Computed values

Q: What does r2SCAN on r2SCAN+rVV10 geometries give for a free-standing (100) film of 6 cation layers cut from rutile (P42/mnm) TiO2 (at -2% biaxial strain, bare) (remark: not checked against measurements; these methods wrongly put other TiO2 phases below rutile)?
A: The energy relative to the bulk rutile (P42/mnm) phase without strain is 286.5 meV per cation and the energy of the equally strained crystal that it was cut from relative to the bulk rutile (P42/mnm) phase without strain is 29.4 meV per cation.

Q: What does RPBE//r2SCAN+rVV10 give for the etch step *Ru + *OH + HBr(g) → *Ru-Br + H2O(g) (HBr turning OH into H2O; once the site has reacted with 1 HBr) on Ru(0001), with a quarter layer of O in hcp hollows (2×2) (1.01 nm² cell) (remark: not checked against measurements; the reference surface relaxed to a lower form)?
A: The reactant adsorption energy before reaction (negative means binding) is 0.40 eV, the lowest reaction energy found among the sites, separated reactants to separated products is -1.48 eV and the reaction energy before product desorption, relative to the separated reactants is -0.92 eV.

Task: estimate the optB88-vdW//r2SCAN+rVV10 result for the reaction O-H* + Hf(NMe2)4 → O-Hf(NMe2)3* + HNMe2 (Hf(NMe2)4 = tetrakis(dimethylamido)hafnium) at a full inhibitor layer of methoxytrimethylsilane (bound by SiMe3(OMe) + H* → SiC3H9* + CH4O; 2.5 per nm²), less one molecule per cell, on amorphous HfO2 with 6.7 OH per nm² (1.19 nm² cell) (remark: not checked against measurements; from a constrained structure, not a true saddle; one patch of a glass that a learned potential made).
Answer: saddle-point energy relative to the isolated reactants -1.10 eV and E_TS(inhibited) − E_TS(uninhibited), each at its best site 0.91 eV

Q: What does ωB97M-V/SMD//B3LYP-D4 give for the splitting of the silicon–nitrogen bond of SiF₂-NH in the SiF₂NH(SiH₂NH)₂ ring, a molecular model of silicon nitride, on reaction with HF in water (extra explicit waters: 3, etchant: 1 M, mechanism: associative) (remark: this method missed its lab check; the change with temperature is unreliable; ωB97M-V's Si-N barriers are far below those from measured etch rates)?
A: The maximum Gibbs energy rise from the reactants or any minimum to a later transition state at 80 °C is 59.6 kJ mol⁻¹ and the log10 of the per-bond transition state theory rate in s⁻¹ at 80 °C in 1 M etchant is 4.0.

Q: What does HSE06+rVV10 on r2SCAN+rVV10 geometries give for one Bi atom on suspended single-layer 1H-MoS₂ with a vacancy cluster of one Mo plus three nearest-neighbour S atoms, cut from the top face (remark: not checked against measurements; leaving the opening costs more)?
A: The penetration barrier from above, relative to the landing site is 1.67 eV and the penetration barrier from below, relative to the landing site is 1.59 eV.

Task: estimate the r²SCAN result for an Y substitutional on Si in beta-Si₃N₄ (P6₃/m, No. 176) (net charge -1 e) (remark: such values missed their lab check; the frozen core may make Si's shifts 10 to 20% too large).
Answer: mean Si 2p BE shift vs. defect-free bulk in the initial-state approximation (2 atoms 3.0 Å from the defect centre, lower-valued of 2 groups at this distance) -0.87 eV, initial-state ΔE_B(Si 2p) w.r.t. perfect crystal (one atom at r = 3.0 Å from defect center, higher-valued of 2 site types at this r) -0.74 eV, initial-state Si 2p core-level binding-energy shift relative to the perfect crystal, averaged over 2 atoms 3.1 Å from the defect center -0.77 eV, initial-state ΔBE(Si 2p) vs. defect-free crystal (single atom at r = 3.2 Å from defect center) -0.90 eV and initial-state Si 2p core-level binding-energy shift relative to the perfect crystal, averaged over 2 atoms 3.3 Å from the defect center -0.79 eV

Q: What does r²SCAN give for As_Si at the (112)[11̄0] symmetric tilt grain boundary in C11b MoSi₂ (Si-site substitution, d = 2.8 Å from the GB plane, GB area per solute 0.82 nm²) (remark: not checked against measurements)?
A: The impurity segregation energy with respect to a substitutional lattice site in bulk MoSi₂ (negative if bound) is -0.19 eV.

Q: What does LAK on r2SCAN geometries give for a Zn atom (neighbours O at 1.95, 1.97, 2.00 and 2.04 Å; nearest metal Ga at 2.97 Å; 2.4 Å from the defect) at an O vacancy holding one H (charge 0; as H on metal; the missing O was bonded to 2 Ga and 1 Zn; nearest metals Zn at 1.8 Å, Ga at 1.9 Å, Zn at 2.5 Å, Ga at 2.8 Å and Ga at 3.3 Å) in non-crystalline Ga-Zn oxide of metal composition Ga:Zn = 1:1 (remark: not checked against measurements; a learned potential made the glass; the isotropic part lacks core polarization; this form is never the stable one in HSE06)?
A: The ⁶⁷Zn isotropic hyperfine parameter A_iso is 11.7 MHz, the smallest-magnitude principal value of the ⁶⁷Zn hyperfine tensor is 11.0 MHz, the ⁶⁷Zn HFC tensor principal value of intermediate magnitude is 11.3 MHz and the ⁶⁷Zn hyperfine coupling A_zz (largest-magnitude principal value) is 12.9 MHz.